DFT results

SiH2Cl2 on GaN(10-10) where each outermost Ga holds one NH2 and each outermost N holds one H, molecular adsorbate, areal density 1.01 nm⁻² / RPBE-D3//r2SCAN+rVV10 (remark: not checked against measurements) / adsorption energy, negative when adsorption is favourable: -1.07 eV
(110) facet of MgF2, ligand transfer F* + BCl3 → Cl* + BFCl2, which hands Cl to a top Mg atom (originally bonded to 5 F; already with 1 Cl in place of as many F), simulation cell with a 1.58 nm² cross-section parallel to the surface / rev-vdW-DF2//r2SCAN+rVV10 (remark: not checked against measurements) / initial-state adsorption energy E_ads (negative values indicate binding): -0.78 eV / reaction energy from the separated reactants to the adsorbed products, before desorption: -0.10 eV
Si-O bond breaking by HF2⁻(aq) in SiO2 modeled as a SiF3-OSiH3 cluster, with 2 extra explicit water molecules and 1 M etchant, via an associative route other than the lowest route identified / ωB97M-V/C-PCM//B3LYP-D4 (remark: this method missed its lab check; rough, as a constrained structure stands in for a saddle) / effective activation Gibbs energy at 25 °C (maximum rise above the lowest preceding minimum, reactants included): 31.4 kJ/mol
H_i near the Si3N4/GaN interfaces (polar faces of GaN), interface 1: amorphous Si3N4 on the (0001) Ga-terminated face of GaN, site 1.0 Å into the Si3N4, bonded to 1 N at q = +1, to 1 Si at q = -1 / HSE06 (remark: one site in one model; the defect moves or rebonds away from this site; this method missed its lab check) / E(+1/-1) − EV, with EV of GaN: 2.90 eV / CTL (+1/-1) depth below the GaN CBM: 0.31 eV / (+1/-1) charge transition level above the a-Si3N4 VBM: 2.40 eV / CTL (+1/-1) depth below the a-Si3N4 CBM: 2.05 eV
Si(100) slab with I surface coverage of 6.8 atoms per square nanometre, built from the bare p(2×2) surface with buckled dimers, removal of one surface atom as SiI2(g), simulation cell with a 1.18 nm² cross-section parallel to the surface / rev-vdW-DF2//r2SCAN+rVV10 (remark: not checked against measurements; an upper bound) / removal energy at the easiest site found, with any ligands taken from the surface: 4.49 eV
m-zirconium oxide, F–Nb defect pair (F_i–Nb_Zr), charge +1, spin 1/2, about C1 symmetry, nucleus: Zr with 7 O at 2.07 to 2.26 Å, 2.2 Å from the atom with the most spin / DD-PBE0 on HSE06 geometries (remark: a lower, rearranged state exists; the isotropic part is numerically unsure by about 3 MHz; the isotropic part lacks core polarization) / ⁹¹Zr Fermi contact term A_iso: 8.70 MHz
ordered Hf0.5Zr0.5O2 (space group Pc, #7), Mg–C defect pair (MgHf–CO), polar orthorhombic phase, Hf and Zr in alternate (001) planes, charge -1, spin 1/2, on the O site with 2 Hf and 1 Zr at a mean 2.11 Å, about C1 symmetry, nucleus: Zr with 7 O at 2.02 to 2.28 Å and 1 C at 2.54 Å, 2.54 Å from the atom with the most spin / PBEsol on HSE06 geometries (remark: the isotropic part is numerically unsure by about 3 MHz; the isotropic part lacks core polarization) / ⁹¹Zr Fermi contact term A_iso: 5.90 MHz
layer of Si atoms on the Al/Cu-terminated (001) facet of η2-CuAl (lattice axes ordered b < c < a), 1.23 nm² of surface per periodic cell / rev-vdW-DF2 (remark: at best metastable in rev-vdW-DF2) / eΦ at an adsorbate coverage of 16.2 per nm²: 4.66 eV / q_Bader per adsorbate (average, 16.2 nm⁻²): -0.21 e / eΦ at an adsorbate coverage of 17.0 per nm²: 4.65 eV / q_Bader per adsorbate (average, 17.0 nm⁻²): -0.21 e
β-Si3N4(0001) with 6.0 NH2/nm² and 6.0 NH/nm² after substituting F for 4.0 NH2/nm², one impact of a neutral 25 eV Ar atom, incidence along the surface normal, impact parameter 1.43 Å with respect to F at 0.2 Å depth and 1.64 Å with respect to H at 0.8 Å depth, surface temperature 0 K, depth counted downward from the top host atom / r2SCAN molecular dynamics (remark: one trajectory, not a mean) / projectile depth position (t = 41.9 fs): 0.47 angstrom / projectile depth position (t = 64.4 fs): 0.50 angstrom / projectile depth position (t = 120.1 fs): 0.30 angstrom / projectile depth position (t = 165.5 fs): -0.55 angstrom / projectile depth position (t = 202.3 fs): -1.71 angstrom / projectile depth position (t = 237 fs): -2.89 angstrom
reaction Ir(CH2CHCH2)3* + O* → Ir(CH2CHCH2)2* + CH2CH(CH2)O* on Ir(111) precovered with 5.0 O per nm², 1.61 nm² of surface per periodic cell / harmonic transition-state theory on RPBE//rev-vdW-DF2 (remark: a lower path may have been missed; only an estimate, as no saddle converged; may be too fast, as any rise to the separated fragments isn't counted) / log₁₀(k1/s⁻¹), forward step, per site with θ = 1 for each adsorbed reactant, T = 200 °C: -8.3 / log₁₀(k1/s⁻¹), forward step, per site with θ = 1 for each adsorbed reactant, T = 300 °C: -4.7 / log₁₀(k1/s⁻¹), forward step, per site with θ = 1 for each adsorbed reactant, T = 400 °C: -2.2
hydroxylated α-Al2O3(0001), with 15.3 bridging OH per nm², band of the torsion of CH3 bonded to Al (one mode per cell) at the reacting site after the step O-SiMe3* + Al2Me6 → O-Al2Me5* + SiMe4 (earlier: SiMe3(NMe2) binds at O-H and loses NMe2 as HNMe2), 1.4 nm² cell / r2SCAN+rVV10 (remark: not checked against measurements; the product may have lower forms; less sure, as it couples to atoms that were held) / per-cell infrared absorption intensity for light polarized normal to the surface: 6.7 km/mol
galena (PbS) (space group Fm-3m), interstitial N, with the pure elements as reservoirs / HSE06 (remark: a lower state may be missing; not checked against measurements) / formation energy for EF in the middle of the band gap: 2.93 eV / energetically most favorable charge state, Fermi level halfway between VBM and CBM: -1 e / defect formation energy of the +1 charge state for EF at the valence band edge: 3.19 eV / defect formation energy of the 0 charge state for EF at the valence band edge: 3.21 eV / defect formation energy of the -1 charge state for EF at the valence band edge: 3.33 eV
a single Mo adatom on Al(111) under 3% of biaxial compression / r2SCAN+rVV10 (remark: the adatom is metastable, as it's lower once it enters or rearranges the surface; functionals disagree on its spin) / d_min(adatom–Al) at the lowest-energy adsorption site: 2.30 angstrom / vertical distance above the outermost atom of the clean surface, at the minimum-energy site: 1.59 angstrom / adatom local spin magnetic moment, magnitude, by Hirshfeld analysis at the energetically most favourable site: 1.32 μB
Al(iPr-amd)Cl2* on Ni2Al3(10-11), Al termination, iPr-amd: N,N'-diisopropylacetamidinate / rev-vdW-DF2 (remark: some starts fell apart, so it may be short-lived) / longest Al–Cl bond in the adsorbed species: 2.16 angstrom
gas-phase oxidative addition WCp2 + SiH4 → WH(SiH3)Cp2 / transition-state theory with Eckart tunneling on PW6B95-D3(BJ)//ωB97X-D3(BJ) (remark: the same calculation in ωB97M-V missed its lab check on rates; spin-contaminated; needs a change of spin, so may be far slower; another path, which needs no crossing of spins, may set the rate; may be far slower at low pressure; strong spin-orbit coupling is left out) / log10(k∞/cm³ molecule⁻¹ s⁻¹) at 100 °C on the singlet surface: -15.8 / log10(k∞/cm³ molecule⁻¹ s⁻¹) at 200 °C on the singlet surface: -15.1 / log10(k∞/cm³ molecule⁻¹ s⁻¹) at 300 °C on the singlet surface: -14.6 / log10(k∞/cm³ molecule⁻¹ s⁻¹) at 400 °C on the singlet surface: -14.2
cubic dysprosium(III) oxide, K in an interstitial position (K_i) / r2SCAN (remark: this charge state isn't settled) / K–O nearest-neighbour bond length for charge 0: 2.43 angstrom
dissociation of adsorbed HCOOH to adsorbed HCOO and H on Ru(10-15) with 1.8 preadsorbed acetylacetonate ligands per nm², 1.69 nm² cell, acac: acetylacetonate / harmonic transition-state theory on optB88-vdW//rev-vdW-DF2 (remark: the same calculation in rev-vdW-DF2 missed its lab check on clean surfaces' barriers; the barrier may be far too high, as the path may not begin at the reactant's lowest pose) / log10 of the forward rate constant in s⁻¹ at 200 °C: 11.1 / log10 of the forward rate constant in s⁻¹ at 300 °C: 11.6 / log10 of the forward rate constant in s⁻¹ at 400 °C: 12.0 / lg(k_rev/s⁻¹) at 300 °C, site-normalised, unit coverages: -0.1
amorphous In-Ga-Zn oxide (In:Ga:Zn = 1:4:1), O atom (bonded to 3 Ga; 3.82 Å from the defect) at an O vacancy (charge 0; the missing O was bonded to 1 In and 2 Ga; nearest metals Ga at 1.3 Å, In at 1.9 Å, Ga at 2.0 Å, Zn at 3.3 Å and Ga at 3.4 Å) / r2SCAN (remark: not checked against measurements; a learned potential made the glass; with the core hole its sign may differ) / O 1s binding energy shift without final-state effects, relative to the O average in the defect-free film: -0.49 eV / initial-state ΔBE(O 1s) vs. the same atom without the defect: 0.27 eV
(111) facet of BaF2, reaction Ba* + 2 F* + 2 Al(CH3)3(g) → Ba vacancy + Ba(CH3)2(g) + 2 AlF(CH3)2(g) at a top Ba atom (originally bonded to 7 F), simulation cell with a 1.48 nm² cross-section parallel to the surface / rev-vdW-DF2//r2SCAN+rVV10 (remark: r2SCAN+rVV10 missed its lab check on which materials etch) / overall reaction energy, normalised to the number of atoms removed: 6.98 eV
Pb2ZrTiO6 (lead zirconate titanate 50/50) (space group R3m, #160), Pb-site Cr (CrPb), Wyckoff 3a site, 9-fold coordinated by O, mean neighbour distance 2.77 Å / r2SCAN / Cr–O nearest-neighbour bond length for charge +4: 1.55 angstrom / magnitude of the Cr displacement from its lattice site for defect charge +4: 1.11 angstrom / Cr–O nearest-neighbour bond length for charge +3: 1.55 angstrom / magnitude of the Cr displacement from its lattice site for defect charge +3: 1.05 angstrom / Cr–O nearest-neighbour bond length for charge +1: 1.86 angstrom / magnitude of the Cr displacement from its lattice site for defect charge +1: 0.89 angstrom
excess Nb atom in non-crystalline Ta50Si20N30, seeded in the largest open-volume sites and relaxed, site-averaged / PBEsol on r2SCAN geometries (remark: not checked against measurements; a learned potential made the glass; an estimate, as the glass settled further at some sites) / E_sol (ref. bulk Nb): 0.01 eV
gas-phase dissociative electron attachment e⁻ + CoCp(CO)(NMe3) → Co(CO)(NMe3) + Cp⁻ / PBE0-D3(BJ)//ωB97X-D3(BJ) (remark: not checked against measurements; a ground state's spin is unsure) / thermodynamic energy threshold E_thr at 0 K: 1.16 eV
clean rutile TiO2 (110) surface, ordered monolayer of the carboxylic acid C7H6O2 (R-COOH → RCOO* + H*, R = phenyl, H* on a surface anion), 5.23 molecules per square nanometre, with 2 in the computational cell / BEEF-vdW on rev-vdW-DF2 geometries (remark: not checked against measurements; sensitive to the slab's thickness; not every molecule is bonded to the surface; protons moved, so the layer isn't quite the equation's product) / energy change per molecule on reaction of the gas with the uncoated surface (negative if energy is released): -1.16 eV
reaction SiH2Cl2* → SiH2Cl* + Cl* on Si-terminated IrSi(011) (axes b < a < c) precovered with 2.5 CH2CHCH2 per nm², 1.57 nm² of surface per periodic cell / RPBE//rev-vdW-DF2 (remark: DFT didn't follow the whole path; the clean surface's value is doubtful) / transition-state energy relative to that on the clean surface, both referenced to the gas phase: 1.16 eV